Compound & System & Theory & Remark & Infrared intensity lost (per cell, as that of one line of the same height) [km/mol] \\
\hline
Si(100)-(2×1), with one NH2 and one H on each dimer, and every NH2 on the same side of the row & loss peak (mostly the scissor of NH2 bonded to Si) in the infrared difference spectrum (after less before, reacting groups only, field normal to the surface, 20 cm-1 line width) of the step N-H* + HfCl4 → N-HfCl3* + HCl, 1.2 nm² cell & r2SCAN+rVV10 & not checked against measurements; this method's intensities are noisy on Si and Ge, and weak ones by twofold or more; the product may have lower forms & 19 \\
hydroxylated (101) face of α-cristobalite SiO$_2$ with 4.9 OH nm⁻² present as single silanols & loss peak (mostly the symmetric C-H stretch of CH3 bonded to N) in the infrared difference spectrum (after less before, reacting groups only, field normal to the surface, 20 cm-1 line width) of the step O-Hf(C5H5)(NMe2)2* → O-HfH(C5H5)(NMe2)* + MeN=CH2 (earlier: HfCp(NMe2)3 binds at O-H and loses NMe2 as HNMe2), cell covering 1.6 square nanometres & r2SCAN+rVV10 & not checked against measurements; the product may have lower forms & 21 \\